First-principles data

With r²SCAN, we obtain for the (100) surface of Mg2HgZn2Te5 (Imm2) (4.4 Å film) a theoretical electronic band gap of 2.56 eV.

Calculations on Cs2Tl3I4Br (C2/m) with GGA-PBEsol yield a hole eff. mass (directional harmonic avg.) of 0.753 m₀ and an excess enthalpy over a mechanical mixture of C2/m Cs2Tl3I5 and C2/m Cs2Tl3Br5 of -1.799 meV/atom.

With r2SCAN+D3(BJ), we obtain for a neutral silver vacancy in AgCu4In (F-43m) (vs. pure elements, 24 atoms/cell) a formation energy of 1.09 eV.

Calculations on a (110) slab of ScPdNiGa (F-43m) (10.9 Å thick layer) with r²SCAN yield a mean nearest-neighbor separation of 2.589 Å, a film thickness t from the outermost nuclear positions of 8.970 Å and a closest atom–atom distance of 2.493 Å.

Calculations on a cadmium atom occupying a zinc lattice site in BaPtZn (P63/mmc) (1/12 substitution) with r²SCAN yield a unit-cell parameter a of 4.452 Å, a lattice parameter c of 18.41 Å, a doped-site bond distance d_avg, averaged over the 3 nearest neighbours of 2.707 Å and a relative change in volume per atom of 0.976 %.

Calculations on ordered MoP1.5As0.5 (Cm) with r2SCAN+SOC yield a density of electronic states g(E) within roughly 0.2 eV on either side of the Fermi level of 0.159 states/eV per atom.

With SevenNet-l3i5 (machine-learned potential), we obtain for neutral antisite strontium on the barium sublattice in BaSr2Ca4 (P3m1) (vs. pure elements, 28 atoms/cell) a formation energy of -0.04 eV.

With r²SCAN, we obtain for a zirconium atom occupying an yttrium lattice site in Y4ScSe4 (I4/m) (1/16 substitution) a substitutional energy of 1.38 eV.

With GGA-PBEsol, we obtain for TiNbMoCo (F-43m) a unit-cell parameter a of 6.143 Å, a calculated density of 8.472 g/cm3, a mean nearest-neighbor separation of 2.660 Å and an average distance from Co to its 8 nearest neighbors of 2.660 Å.

With HSE12s, we obtain for Ga4Al2N5P (Cm) a theoretical maximum bandgap in the neighbourhood of the Fermi energy of 1.019 eV and a theoretical highest occupied to lowest unoccupied eigenvalue gap of 1.019 eV.

Calculations on a zirconium atom occupying a tantalum lattice site (site 1 of 2) in Bi4Ta2O11 (P-1) (1/4 substitution) with GGA-PBEsol yield a theoretical maximum bandgap in the neighbourhood of the Fermi energy of 2.373 eV and a theoretical highest occupied to lowest unoccupied eigenvalue gap of 0.000 eV.

Calculations on a (010) slab of Ba2CaMoO6 (C2/m) (11.7 Å thick layer) with HSE yield a theoretical electronic band gap of 3.45 eV.